Simulation summary

* bare Ru(0001), band of the symmetric Ru-C stretch of CH2 bonded to C and three Ru (mixed with the skeletal bend at Ru bonded to C and 9 Ru; one mode per cell) at the reacting site before the step ZnEt* → Zn* + Et* (earlier: ZnEt2 dissociates at its bond to Et), 1.0 nm² cell: rev-vdW-DF2 mean length of the stretching bonds 2.210 Å
* bare Mo(110) surface, band of the Ga-C stretch of CH3 bonded to Ga (one mode per cell) at the reacting site after the step GaMe3 → GaMe2* + Me*, supercell cross-section 1.1 nm²: r2SCAN+rVV10 (remark: the product may have lower forms) mean length of the stretching bonds 1.973 Å, Cartesian force constant between the bond's two atoms (along the bond) 10.3 eV/Å²
* hydroxylated α-cristobalite SiO2(101) (single silanols, 4.9 OH/nm²), band of the Si-O stretch of O bonded to Hf and Si (mixed with the Hf-O stretch of O bonded to Hf and Si; one mode per cell) at the reacting site after the step O-HfI3* + H → O-HfI2* + HI (earlier: HfI4 binds at O-H and loses I as HI), supercell cross-section 1.6 nm²: GGA-PBEsol (remark: the product may have lower forms) mean length of the stretching bonds 1.622 Å
* rutile-phase TiO2(110), clean, band of the symmetric Mo-O stretch of O bonded to Mo and two Ti (mixed with the Mo-O stretch of O bonded to Mo and Ti; one mode per cell) at the reacting site after the step MoO2Cl2 → MoO2Cl* + Cl*, supercell cross-section 1.1 nm²: r2SCAN+rVV10 (remark: the product may have lower forms) mean length of the stretching bonds 1.909 Å, Cartesian force constant between the bond's two atoms (along the bond) 12.0 eV/Å²
* amorphous InGaZnO4 with a surface OH density of 6.9 nm⁻², band of the Si-O stretch of OH bonded to Si (mixed with the Si-O stretch of O bonded to Ga and Si; one mode per cell) at the reacting site after the step O-Si(SiCl3)Cl2* + H2O → O-Si(SiCl3)Cl(OH)* + HCl (earlier: Si2Cl6 binds at O-H and loses Cl as HCl; SiCl3 = trichlorosilyl), supercell cross-section 1.2 nm²: GGA-PBEsol (remark: one small patch, and a learned potential made the glass; another conformer than in r2SCAN+rVV10; the product may have lower forms) mean length of the stretching bonds 1.611 Å
* hydroxylated monoclinic HfO2(-111), with 2.3 terminal OH and 2.3 bridging OH per nm², band of the Hf-O stretch of O bonded to Hf and Mo (mixed with the antisymmetric Hf-O stretch of O bonded to three Hf and Mo; Mo-O stretch of O bonded to three Hf and Mo; one mode per cell) at the reacting site after the step O-H* + MoO2Cl2 → O-MoO2Cl* + HCl, 1.3 nm² cell: r2SCAN+rVV10 (remark: the product may have lower forms) mean length of the stretching bonds 2.198 Å, Cartesian force constant between the bond's two atoms (along the bond) 2.7 eV/Å², share of the named motion in the band 43 %
* Si(100)-(2×1), with one H on each dimer atom, band of the C-C stretch of CH3 bonded to C (mixed with the N-C stretch of CH2 bonded to C and N; Si-N stretch of N bonded to two C and Si; the lower in wavenumber of 2 such; one mode per cell) at the reacting site after the step Si-H* + Hf(NEtMe)4 → Si-NEtMe* + HfH(NEtMe)3, 1.2 nm² cell: GGA-PBEsol (remark: the product may have lower forms) mean length of the stretching bonds 1.519 Å
* bare Al(111) surface, band of the Al-Cl stretch of Cl bonded to Al and Mo (2 modes per cell) at the reacting site after the step MoCl5 → MoCl4* + Cl*, supercell cross-section 1.1 nm²: rev-vdW-DF2 (remark: the product may have lower forms) mean length of the stretching bonds 2.323 Å